Q: What does r²SCAN give for hexagonal PrAgPb in P6_3mc, #186?
A: The Bader volume averaged over Pr sites is 23.0 Å^3, the Bader volume averaged over Ag sites is 24.7 Å^3 and the Bader volume averaged over Pb sites is 32.5 Å^3.

Task: estimate the r²SCAN result for orthorhombic Mg3In in Pmmm, #47.
Answer: ⟨q_Bader⟩(Mg) 0.76 e and ⟨q_Bader⟩(In) -2.28 e

Task: estimate the r2SCAN+rVV10 result for rhombohedral Y8AsP3Te4 in R-3m, #166.
Answer: shortest Y–P bond length 2.80 angstrom, shortest Y–As bond length 2.85 angstrom and shortest Y–Te bond length 3.09 angstrom

Task: estimate the r2SCAN+U shifted to the HSE06 gap result for orthorhombic V3P6O20 in C222_1, #20.
Answer: computed E_onset − Eg 0.00 eV, optical absorption edge at 10 μm⁻¹ (direct transitions only) 2.11 eV and photovoltaic efficiency limit of a 0.5 μm film from direct optical transitions 13.8 %

Q: What does r²SCAN give for tetragonal Sr2MgRh4Bi3 in P-4m2, #115?
A: The computed band gap Eg is 0.00 eV.

Q: What does r²SCAN give for Zn2InSbO6 in R3?
A: The EFG tensor eigenvalue Vzz for In is 2.35 ×10²¹ V/m², the quadrupole asymmetry parameter for indium is 0.00, the size of the In NMR quadrupolar coupling CQ is 43.8 MHz, the highest NQR transition frequency for In is 7.30 MHz, the EFG tensor eigenvalue Vzz for Sb is 0.56 ×10²¹ V/m² and the quadrupole asymmetry parameter for antimony is 0.00.

Q: What does r²SCAN give for orthorhombic FeNi2 in Immm, #71?
A: The imaginary part of the interband dielectric function at 3 eV is 14 and the imaginary part of the interband dielectric function at 5 eV is 4.9.

Q: What does r²SCAN give for tetragonal Sc2CoNiGa10 in P4/mmm, #123?
A: The C11 is 203 GPa, the C12 is 33.6 GPa, the C13 is 63.8 GPa, the C33 is 196 GPa, the C44 is 51.0 GPa and the C66 is 47.1 GPa.

Q: What does r2SCAN+U give for monoclinic ZnVF5 in P2_1/c, #14?
A: The m*_DOS (electrons) is 18 m₀, the effective density of states at the conduction band edge at 300 K is 2e+21 cm⁻³, the gap to the next-higher conduction band in the same spin channel is 0.00 eV, the absolute energy difference between the majority- and minority-spin conduction band edges is 1.25 eV, the hole eff. mass is 31 m₀ and the density of states effective mass of holes is 18 m₀.

Q: What does r²SCAN give for tetragonal Y4RhAu3 in P4/mmm, #123?
A: The density of states at the Fermi level is 0.56 per eV per atom.

Q: What does r2SCAN + SOC give for monoclinic La2ZnPdO6 in P2_1/c, #14?
A: The hole-band spin splitting is 0.00 meV, the valence-band spin-splitting coefficient α is 0.00 eV Å, the spin-splitting energy ΔE (CB) is 0.00 meV and the k-linear conduction-band spin-splitting coefficient is 0.00 eV Å.

Q: What does r²SCAN give for orthorhombic YSc2Al in Immm, #71?
A: The yttrium 4d density of states at the Fermi energy per eV per yttrium atom is 1.22, the scandium 3d density of states at the Fermi energy per eV per scandium atom is 1.08 and the aluminum 3p density of states at the Fermi energy per eV per aluminum atom is 0.30.